Within r2SCAN and r2SCAN+rVV10, sodium strontium gallium arsenide (Na3Sr3GaAs4) (space group P6_3mc) is found to have a static permittivity of 14.
Within r2SCAN and r2SCAN+rVV10, ZnInGaTeS3 (space group P1) is found to have a static permittivity of 10.
Within r2SCAN, BaTe3O7 (space group P2_1/c) is found to have a static permittivity of 20.
scandium tin tantalum oxide (ScSnTaO6) (space group P4_2nm) was studied in r2SCAN, where its static permittivity equals 22.
Within r2SCAN and r2SCAN+rVV10, cesium cadmium bromide (Cs3CdBr5) (space group I4/mcm) is found to have a static permittivity of 7.
Y3CrO6 (space group R-3) was studied in r2SCAN+U and HSE06, where its static permittivity equals 12.
alpha-zinc borate phosphate was studied in r2SCAN, where its static permittivity equals 10.
Within r2SCAN, LaSiBO5 (space group P3_1) is found to have a static permittivity of 11.